First-principles data

According to r2SCAN+rVV10, InGa3S6 (space group Pc) has a theoretical density of 3.78 g/cm^3, an E_hull (compound itself excluded from the hull) of 25 meV per atom and an atomization energy per atom of 3.80 eV atom⁻¹. According to r2SCAN+rVV10, SbAs3S4F6 (space group Pbcm) has a theoretical density of 3.48 g/cm^3, an E_hull (compound itself excluded from the hull) of 54 meV per atom and an atomization energy per atom of 3.49 eV atom⁻¹. According to DFT (r2SCAN), Ni9Pt (space group P4/mmm) has a theoretical density of 10.79 g/cm^3, an E_hull (compound itself excluded from the hull) of 49 meV per atom, an atomization energy per atom of 4.74 eV atom⁻¹ and a Fermi-level density of states of 1.25 per eV per atom. According to DFT (r2SCAN), Au6Ga2Al (space group P-62m, #189) (ISPIN = 1) has a theoretical density of 14.69 g/cm^3, an atomization energy per atom of 3.45 eV atom⁻¹ and a Fermi-level density of states of 0.239 per eV per atom. According to r2SCAN+rVV10, Li2TeO4 (space group P2_1/c, #14) has a theoretical density of 4.73 g/cm^3, an E_hull (compound itself excluded from the hull) of 16 meV per atom and an atomization energy per atom of 4.16 eV atom⁻¹. Measurements on Li2TeO4 (tetragonal, distorted inverse spinel, P4122) find a density of 4.48 g/cm³ (measured density). According to DFT (r2SCAN), perovskite BiRhO3 has a theoretical density of 9.82 g/cm^3 and an atomization energy per atom of 4.32 eV atom⁻¹. According to DFT (r2SCAN), MgAl3SnN5 (space group P2_1, #4) has a theoretical density of 4.18 g/cm^3, an E_hull (compound itself excluded from the hull) of 30 meV per atom and an atomization energy per atom of 5.12 eV atom⁻¹. At the r2SCAN+rVV10 level, Rh9As8 (space group Fm-3m, #225) shows a theoretical density of 8.14 g/cm^3, an atomization energy per atom of 4.83 eV atom⁻¹ and a Fermi-level density of states of 0.748 per eV per atom. According to DFT (r2SCAN), In2Si2O5 (space group Fm-3m) has a theoretical density of 3.40 g/cm^3, an E_hull (compound itself excluded from the hull) of 65 meV per atom and an atomization energy per atom of 5.45 eV atom⁻¹. At the DFT (r2SCAN) level, Cu4Ti3O8 (space group R-3m, #166) shows a theoretical density of 4.96 g/cm^3 and an atomization energy per atom of 5.58 eV atom⁻¹. According to DFT (r2SCAN), Zn3Ga7Ge3N13 (space group P6_3, #173) has a theoretical density of 6.07 g/cm^3, an E_hull (compound itself excluded from the hull) of 37 meV per atom and an atomization energy per atom of 4.25 eV atom⁻¹. According to DFT (r2SCAN), NaCa15Y31GeO64 (space group R3m, #160) has a theoretical density of 4.24 g/cm^3, an E_hull (compound itself excluded from the hull) of 74 meV per atom and an atomization energy per atom of 6.63 eV atom⁻¹. According to DFT (r2SCAN), Li3Cu2Al5S10 (space group Pna2_1, #33) has a theoretical density of 2.61 g/cm^3, an E_hull (compound itself excluded from the hull) of 5 meV per atom and an atomization energy per atom of 4.27 eV atom⁻¹. According to r2SCAN+U, Mn3Al2Ge3O12 (space group Ia-3d) has a theoretical density of 4.96 g/cm^3 and an E_hull (compound itself excluded from the hull) of -13 meV per atom. Experimentally, it has a density of 4.96 g/cm³ (garnet, X-ray density). According to DFT (r2SCAN), CsAlSi2As4 (space group P2, #3) has a theoretical density of 3.48 g/cm^3 and an atomization energy per atom of 3.37 eV atom⁻¹. At the DFT (r2SCAN) level, Ag5Fe4Ga3Se12 (space group C2, #5) shows a theoretical density of 5.49 g/cm^3, an E_hull (compound itself excluded from the hull) of 35 meV per atom and an atomization energy per atom of 3.41 eV atom⁻¹.